Computed values

Within LDA, RP Ca4Zr3O10 (stress-free, space group P21/c, the ideal Ruddlesden-Popper cell's axes a ≤ b, single domain at 0 K and fixed strain) (remark: the Ruddlesden-Popper cell can't hold tilts that may lower it) is found to have a static κ along the a axis of 25.6, a b-axis static dielectric constant of 25.6 and a static permittivity εc of 23.7.